Computed values

## Mo2HfSi6 (space group C222, #21)
PBEsol results
remark: doubtful
phonon-limited resistivity at 300 K: 73.3 μΩ cm

## MgCaNa2As2 (space group P-4m2, #115)
r2SCAN results
calculated band gap: 1.49 eV